Calculated properties

We ran PET-OMat-S (machine-learned potential) on AlAsB2Ga3Sb5 in Cm, monoclinic and found that its shear modulus (Hill average) is 32.84 GPa, its Young's modulus (Hill average) is 82.62 GPa, its highest zone-centre vibration of the computed cell is 500.4 cm⁻¹ and its energy of mixing from Ga3Al3AsSb5 and Ga3B3AsSb5 in the P1 structure is 30.19 meV/atom.
When ordered Mg2Si0.25Ge0.75 in Pm-3m, cubic is calculated with PBE, the shear modulus (Hill average) is 43.77 GPa, the Young's modulus (Hill average) is 102.4 GPa, the highest zone-centre vibration of the computed cell is 328.3 cm⁻¹, the energy of mixing from Mg2Ge and Mg2Si in the Fm-3m structure is 0.150 meV/atom, the Poisson's ratio (Hill average) is 0.170 and the longitudinal speed of sound in a polycrystal is 6.279 km/s.
We ran r2SCAN on magnesia (MgO) and found that its shear modulus (Hill average) is 135.1 GPa, its Young's modulus (Hill average) is 319.1 GPa, its elastic constant C11 is 310.7 GPa, its elastic constant C12 is 94.66 GPa, its elastic constant C44 is 157.0 GPa and its Poisson's ratio (Hill average) is 0.181. Measurements on it find a shear modulus of 130.2 GPa (periclase (rocksalt), 298 K, adiabatic), a Young's modulus of 320 GPa (cubic), a C11 of 289 GPa (single crystal, 293 K), a C12 of 95.1 GPa (periclase, single crystal, 298 K), a C44 of 148 GPa (single crystal, 293 K, ultrasonic) and a Poisson's ratio of 0.18 (rock salt, 293 K).
We ran SevenNet-0 (machine-learned potential) on ordered MgSi0.5Ge0.5O3 in Cm, monoclinic and found that its shear modulus (Hill average) is 64.83 GPa, its Young's modulus (Hill average) is 161.4 GPa, its highest zone-centre vibration of the computed cell is 976.9 cm⁻¹, its energy of mixing from MgGeO3 and MgSiO3 in the C2/m structure is 11.14 meV/atom, its Poisson's ratio (Hill average) is 0.245 and its longitudinal speed of sound in a polycrystal is 7.152 km/s.
When N2ScY in P4/mmm, tetragonal is calculated with PBEsol, the shear modulus (Hill average) is 138.8 GPa, the Young's modulus (Hill average) is 331.4 GPa, the Poisson's ratio (Hill average) is 0.193, the longitudinal speed of sound in a polycrystal is 8.367 km/s, the transverse speed of sound in a polycrystal is 5.159 km/s and the elastic Debye temperature is 722.8 K.
We ran PET-OMat-S (machine-learned potential) on ordered VTa0.5Nb0.5O4 in C222, orthorhombic and found that its shear modulus (Hill average) is 54.98 GPa, its Young's modulus (Hill average) is 148.6 GPa, its highest zone-centre vibration of the computed cell is 866.9 cm⁻¹, its energy of mixing from VNbO4 and VTaO4 in the I-4m2 structure is 0.694 meV/atom, its Poisson's ratio (Hill average) is 0.352 and its longitudinal speed of sound in a polycrystal is 6.659 km/s.
We ran MACE-MPA-0 (machine-learned potential) on AgCuIn4 in I422, tetragonal and found that its shear modulus (Hill average) is 11.94 GPa, its Young's modulus (Hill average) is 33.36 GPa, its elastic constant C11 is 73.29 GPa, its elastic constant C12 is 46.91 GPa, its elastic constant C13 is 41.88 GPa and its elastic constant C33 is 75.47 GPa.
We ran PET-OMAD-S (machine-learned potential) on PtCu6 in C2/m and found that its shear modulus (Hill average) is 48.63 GPa, its Young's modulus (Hill average) is 132.8 GPa, its Poisson's ratio (Hill average) is 0.366, its longitudinal speed of sound in a polycrystal is 4.480 km/s, its transverse speed of sound in a polycrystal is 2.062 km/s and its elastic Debye temperature is 302.5 K.